Crystal	Symmetry	Functional	Result
MgNi6Zn6	Immm	r2SCAN	imaginary dielectric function ε_2 (interband only) at 3 eV 12; imaginary dielectric function ε_2 (interband only) at 5 eV 5.5
In4Rh2Zr5	Pbam	r2SCAN	imaginary dielectric function ε_2 (interband only) at 0.5 eV 54; imaginary dielectric function ε_2 (interband only) at 0.75 eV 46; imaginary dielectric function ε_2 (interband only) at 1 eV 42; imaginary dielectric function ε_2 (interband only) at 1.25 eV 32; imaginary dielectric function ε_2 (interband only) at 1.5 eV 30; imaginary dielectric function ε_2 (interband only) at 2 eV 24
La3Ru2Si4	C2/m	r2SCAN	imaginary dielectric function ε_2 (interband only) at 0.5 eV 55; imaginary dielectric function ε_2 (interband only) at 0.75 eV 38; imaginary dielectric function ε_2 (interband only) at 1 eV 29; imaginary dielectric function ε_2 (interband only) at 1.25 eV 21; imaginary dielectric function ε_2 (interband only) at 1.5 eV 20; imaginary dielectric function ε_2 (interband only) at 2 eV 15
Hf2IrZr	Cmcm	r2SCAN	imaginary dielectric function ε_2 (interband only) at 3 eV 15; imaginary dielectric function ε_2 (interband only) at 5 eV 11